First-principles data

amorphous oxide with a metal composition of In:Ga:Zn = 1:4:1, Ga atom (bonded to 4 O; 2.39 Å from the defect) at interstitial H (charge -1; as H on metal; nearest metals Zn at 1.6 Å, Ga at 1.8 Å, Ga at 2.4 Å, Ga at 2.8 Å and Ga at 2.9 Å) by LAK on r2SCAN geometries (remark: such values missed their lab check; a learned potential made the glass; usually not the lowest form at this charge; includes a lasting rearrangement of the glass) => NQCC C_Q for Ga-71 -6.6 MHz
GaAlSb2 [P-4m2], vanadium (V, which isn't a vacancy) on Ga's site, an ordered alloy by DD-RSH-CAM (remark: spin-orbit coupling matters here, and is left out; less sure for a partly filled d or f shell; this method missed its lab check) => acceptor ionization energy (0/-) 0.50 eV, E_CBM - E(0/-) 0.66 eV
bare Pt(111), surface Pt atom (bonded to H and 9 Pt; 0.1 Å above the adsorbate-free surface's top heavy atom) beside reacted SiH2I2 (split into SiH (on Pt), H (on Pt) and 2 × I (on Pt)), coverage 0.94 per nm² by r2SCAN ΔSCF on r2SCAN+rVV10 geometries (remark: its lab check passed, but had no case like this; other products may be lower) => Pt 4f7/2 core-level binding energy relative to EF (calibrated against one experimental peak) 71.00 eV, Pt 4f7/2 CLS relative to the substrate component -0.06 eV, Pt 4f7/2 BE shift from the substrate line (initial-state part only) -0.31 eV, final-state contribution to the Pt 4f7/2 core-level shift relative to the substrate peak 0.25 eV
Si3N4 with an overlayer of SiO2, Si atom (bonded to 3 O at 1.63 to 1.65 Å and 1 Si at 2.43 Å; 1.4 Å from the defect's centre; 4.5 Å into the amorphous SiO2 from the interface) at an O vacancy (charge 0; 5.2 Å into the amorphous SiO2 from the interface) in a stack by HSE06 ΔSCF (remark: atoms' shifts narrowly missed their lab check; one small model of the interface; the frozen core made Si's shifts 12% too large in test molecules; includes this model's interface dipole) => silicon 2p binding energy minus its average over the interior of the amorphous Si3N4 lacking the defect 0.90 eV
tetragonal (P42/nmc) phase of Hf0.5Zr0.5O2 doped with Zn on 3.12% of cation sites, with 1.56% of the O sites vacant for charge compensation, film constrained in plane to the (001) net of the polar phase, biaxially strained by +2%, own lowest-energy orientation, alloy modeled by one Zr16Hf15ZnO63 SQS by DFT-PBEsol (remark: the same calculation in r2SCAN+rVV10 missed its lab check; the tetragonal cell is distorted, and is tetragonal only on average) => energy difference from the polar Pca2_1 film, E − E_film(Pca2_1) 26.4 meV per formula unit
free-standing rhombohedral (R3) HfO2(111) slab with 5 cation layers, indexed on a 5.1 × 5.1 × 5.1 Å cell, with 2 × (O replaced by NH) on each face per 44 Å² cell, faces named by its polarization as cut by r2SCAN+rVV10 (remark: not checked against measurements; the film left that phase as it relaxed, and what it became depends on the search) => area-normalized excess energy ΔE/2A (average of both faces, relative to the crystal and free NH3 and H2O at 0 K) 1.987 J/m^2, relative energy ΔE with the bulk m-phase (P21/c) and isolated NH3 and H2O at 0 K as reference states 735.4 meV per cation
β-Si3N4, Ir at an interstitial site, charge -2, spin 1/2, about C3h symmetry, nucleus: Ir with 3 Si at 2.45 Å and 3 N at 2.57 Å, part of the defect and with the most spin by hybrid DFT (HSE06) (remark: transition-metal guests' couplings missed their lab check; this charge is never the stable one; the orbital term is left out, and may be large; the isotropic part lacks core polarization; in a test radical the isotropic part was over 25% off the all-electron value) => anisotropic ¹⁹³Ir hyperfine constant b (A∥ = a + 2b) -2.77 MHz
ZnO(10-10) (wurtzite), fluorinated, 11.9 F per square nanometre, surface O atom (bonded to N of the adsorbate; 1.6 Å above the adsorbate-free surface's top heavy atom) beside reacted NF3 (split into NO (with O from the slab, with no bond to the surface) and 3 × F (on Zn)), coverage 0.75 × 10¹⁴ cm⁻² by r2SCAN+rVV10 (remark: the surface is metastable, as it has a lower form; other products may be lower) => O–N bond length to the adsorbate 1.09 Å